First-principles data

According to r2SCAN+rVV10, MoCl5 adsorbed on a full inhibitor layer of (dimethylamino)trimethylsilane (bound by SiMe3(NMe2) → SiC5H14N* + ½ H2; 1.9 per nm²) on bare Cu(110) (1.08 nm² cell) (remark: the inhibitors move aside, over an unknown barrier) has a shortest chlorine–copper distance, from the molecule to the surface of 2.22 angstrom, a vertical distance of the precursor's Mo above the undisturbed layer's highest heavy atom of -2.7 angstrom and a net Bader charge of the adsorbed molecule of -1.38 e.